Task: estimate the PBEsol + Landauer transport result for Ni at the Σ11 (332)[1-10] symmetric tilt grain boundary in fcc Cu (substituted for Cu, areal solute concentration 3.34 atoms/nm²) (remark: the same calculation in r2SCAN missed its lab check on pure metals' clean boundaries; the solute hardly binds there; the solute's site lies off the boundary plane; may not be converged).
Answer: increase in resistance-area product over the clean boundary 0.038 fΩ m², resistance–area product (RA) 0.219 fΩ m², R̄ 19.8 % and Landauer conductance divided by cross-sectional area 0.9008 ×10¹⁵ S/m²

Task: estimate the LAK + Landauer transport result for the N-decorated Σ13(510)/[001] STGB in bcc-W (interstitial, 3.91 solute atoms/nm²) (remark: the same calculation in r2SCAN missed its lab check on pure metals' clean boundaries; the solute changed the boundary's structure; may not be converged).
Answer: increase in resistance-area product over the clean boundary 0.848 fΩ m², resistance–area product (RA) 1.71 fΩ m², R̄ 57.0 % and Landauer conductance divided by cross-sectional area 0.3343 ×10¹⁵ S/m²